Simulation summary

With PBEsol, we obtain for Al2SiO5 (C2/c) a relative total energy (P-1 phase taken as zero) of 54.03 meV per atom.